YSb (space group Fm-3m), on the lattice of ScSb by PBEsol => density of states within about 0.2 eV of the Fermi energy 0.156 states/eV per atom, avg. Fermi velocity vF 8.356 10⁵ m/s
rhombohedral FeRuBi2O6 (space group R3, No. 146), +4.5% shear strain between [1-100] and [0001] by PBEsol => density of states within about 0.2 eV of the Fermi energy 0.692 states/eV per atom, spin polarization near EF 13.15 %, largest on-site spin moment 3.577 Bohr magnetons, E_strain 3.474 meV/atom, shearing stress (τ) 1.978 GPa
AlB2-type VB2 (space group P6/mmm, No. 191) by r2SCAN => density of states within about 0.2 eV of the Fermi energy 0.380 states/eV per atom, avg. Fermi velocity vF 5.097 10⁵ m/s
hexagonal SnTiRu (space group P6_3/mmc, No. 194) by r2SCAN => density of states within about 0.2 eV of the Fermi energy 0.627 states/eV per atom